Task: estimate the r2SCAN+rVV10 result for the reaction SiHCl3(g) → SiHCl2* + Cl* (dissociative adsorption; the two halves go to the two atoms of one dimer) at whichever two nearby dimer atoms give the lowest path (bare Ge and bare Ge) on clean Ge(001)-2×1 with −1.5% in-plane biaxial strain (2.48 nm² cell).
Answer: new Si-Ge bond length in the product 2.36 Å and new Cl-Ge bond length in the product 2.20 Å